Simulation summary

| Compound | Space group | Case | Theory | Remark | Result |
|---|---|---|---|---|---|
| orthorhombic Ba2In (100) | Pnma, no. 62 | 15.7 Å film | vdW-DF-cx | - | DOS within ~0.2 eV of EF 1.269 states/eV per atom |
| FePd2Cu | I4/mmm | (100) surface, 9.7 Å film | LDA (VWN) | - | DOS within ~0.2 eV of EF 0.791 states/eV per atom; spin polarization P close to the Fermi level -65.31 %; largest on-site spin moment 3.227 μ_B |
| tetragonal Ta2WO6 (001) | P4_2/mnm, no. 136 | 16.9 Å film | DFT (PBEsol) | - | DOS within ~0.2 eV of EF 0.600 states/eV per atom |
| RhNiZn2 | Fm-3m | (110) surface, 6.2 Å film | DFT (PBEsol) | - | DOS within ~0.2 eV of EF 0.638 states/eV per atom |
| TiNbMnRu | - | (110) thin film, about 9 Å thick, with Co for the outermost Mn | hybrid DFT (HSE06) | doubtful | DOS within ~0.2 eV of EF 0.497 states/eV per atom |
| Au6Ag2In | C2/m | (010) surface, 8.3 Å film | r2SCAN+SOC | doubtful | DOS within ~0.2 eV of EF 0.330 states/eV per atom |
| tetragonal Sr2AgZn | P4/mmm, no. 123 | - | OFR2 | - | DOS within ~0.2 eV of EF 0.835 states/eV per atom; Fermi velocity averaged over the Fermi surface 4.716 10⁵ m/s |
| In2Sn7 | P-31m | (10-10) surface, 14.8 Å film | DFT (PBEsol) | - | DOS within ~0.2 eV of EF 0.471 states/eV per atom |
| rhombohedral Eu2PBr | R-3m, no. 166 | - | TM | - | DOS within ~0.2 eV of EF 2.542 states/eV per atom; Fermi velocity averaged over the Fermi surface 0.477 10⁵ m/s; spin polarization P close to the Fermi level 95.58 %; largest on-site spin moment 6.470 μ_B |
| monoclinic W4Mo2C3 (010) | Cm, no. 8 | 18.0 Å film | DFT (LDA) | - | DOS within ~0.2 eV of EF 0.658 states/eV per atom |
| orthorhombic Pt5Sn (100) | Cmmm, no. 65 | 10.0 Å film | r2SCAN+SOC | - | DOS within ~0.2 eV of EF 0.754 states/eV per atom |
| MgTaPt2 | P4/mmm | (110) surface, 8.1 Å film | DFT (r2SCAN) | - | DOS within ~0.2 eV of EF 0.596 states/eV per atom |
| hexagonal Mg3RuPd2Sn3 (10-10) | P-62m, no. 189 | 6.6 Å film | DFT (PBEsol) | - | DOS within ~0.2 eV of EF 0.585 states/eV per atom |
| rhombohedral Sc4Co2Cu | R-3m, no. 166 | - | r2SCAN+rVV10 | - | DOS within ~0.2 eV of EF 0.632 states/eV per atom |
| Ta2NbMo8 | C2/m | (001) surface, 13.7 Å film | DFT (PBEsol) | - | DOS within ~0.2 eV of EF 0.758 states/eV per atom |
| tetragonal Y2Sb (001) | P4/nmm, no. 129 | 8.4 Å film | GAM | - | DOS within ~0.2 eV of EF 1.001 states/eV per atom |
| tetragonal Au2Cu2Sn (100) | P4/mbm, no. 127 | 3.5 Å film | DFT (LDA) | doubtful | DOS within ~0.2 eV of EF 0.284 states/eV per atom |
| tetragonal HfTiAg2 (110) | P4mm, no. 99 | 7.1 Å film | DFT (r2SCAN) | - | DOS within ~0.2 eV of EF 1.008 states/eV per atom |
| tetragonal Mo2IrNiGe2 | P-4m2, no. 115 | - | hybrid DFT (HSE06) | - | DOS within ~0.2 eV of EF 0.587 states/eV per atom |
| VPt7 | I4/mmm | (100) surface, 3.9 Å film | DFT (r2SCAN) | - | DOS within ~0.2 eV of EF 1.181 states/eV per atom; spin polarization P close to the Fermi level 23.20 %; largest on-site spin moment 1.206 μ_B |
| MnRhTe | F-43m | (110) surface, 6.4 Å film | DFT (PBEsol) | - | DOS within ~0.2 eV of EF 0.459 states/eV per atom; spin polarization P close to the Fermi level 88.50 %; largest on-site spin moment 3.865 μ_B |
| trigonal HfZrBiSb | P-3m1, no. 164 | - | DFT (LDA) | - | DOS within ~0.2 eV of EF 0.361 states/eV per atom |
| tetragonal SrNbIr (100) | P4/nmm, no. 129 | 9.1 Å film | r2SCAN+D3(BJ) | - | DOS within ~0.2 eV of EF 1.104 states/eV per atom |
| tetragonal ScNbGe | P4/nmm, no. 129 | - | DFT (r2SCAN) | - | DOS within ~0.2 eV of EF 0.957 states/eV per atom |